Within PBE, TiReS₂Se₂ [P3m1] (remark: doubtful) is found to have a density of states within about 0.4 eV of the Fermi level of 0.554 states/eV per atom and a spin polarisation near the Fermi level of 15.35 %.
Within revPBE, Ti₂SiGe₃ [Cm] (using the Sn₂SiGe₃ cell parameters) is found to have a density of states within about 0.2 eV of the Fermi level of 0.987 states/eV per atom.
Within PET-MAD-S 1.6 (machine-learned potential), AlGa2SbAs2 [P3m1] (+1% biaxial strain in the (10-10) plane) is found to have an energy relative to the unstrained cell of 1.952 meV/atom and a mean in-plane stress, positive in tension of 1.230 GPa.
LiAg [Cmcm] was studied in r²SCAN (remark: doubtful), where its mean distance to the nearest neighbour equals 2.691 Å and its lattice constant c equals 4.593 Å.
Within PBE, LaSb₂FeO₆ [R3] is found to have a largest spin moment on one atom of 4.111 μB.
CuIn₂O₄ [Fd3̄m] was studied in HSEsol, where its calculated band gap equals 0.00 eV.
ZnCd₂Hg₃S₃Te₃ [Cm] was studied in r²SCAN+rVV10, where its calculated band gap equals 0.00 eV.
wurtzite SiGe [P63mc] (-2.4% biaxial strain in the (11-20) plane) was studied in LAK, where its energy relative to the unstrained cell equals 16.35 meV/atom and its mean in-plane stress, positive in tension equals -5.133 GPa.
Within PBE, MgCuAsBr [P4/mmm] is found to have a density of states within about 0.2 eV of the Fermi level of 0.605 states/eV per atom and a mean Fermi velocity of 4.425 10⁵ m/s.
Within LDA, InAl₃Sb₄ [Pmm2] is found to have a volume of 28.4 Å³ per atom.
LaIrGe₃ [I4mm] was studied in r²SCAN, where its volume equals 20.0 Å³ per atom.
Within MACE-MPA-0+D3(BJ) (machine-learned potential), AlGaO₃ [Cm] (remark: without LO-TO splitting) is found to have a highest zone-center phonon frequency of 768 cm⁻¹.